DFT results

According to r2SCAN, Fe<sub>2</sub>Pd<sub>2</sub>Pt<sub>5</sub> (C2/m, monoclinic) has a formation energy from the elements of -0.19 eV per atom.
According to r2SCAN+rVV10, fibrous red phosphorus (P) has a formation energy from the elements of 0.00 eV per atom. Experiment gives P (red) a formation enthalpy of -18.4 kJ/mol (298 K, relative to white phosphorus).